We ran GGA-PBEsol on NaBaAs (P-62m) and found that its reciprocal of the direction-averaged inverse hole effective mass is 0.243 mₑ, its VRH shear modulus G is 22.39 GPa, its isotropic Young's modulus in the Voigt–Reuss–Hill (VRH) scheme is 54.86 GPa, its C11 is 56.59 GPa and its C12 is 18.27 GPa.
We ran DFT-LDA on Sc₃Co₂Al₄ (P6̄) (FM) and found that its DOS within ~0.2 eV of E_F is 0.729 states/eV per atom, its spin polarization near the Fermi level is -7.62 % and its maximum spin magnetic moment on a single atom is 0.321 μB.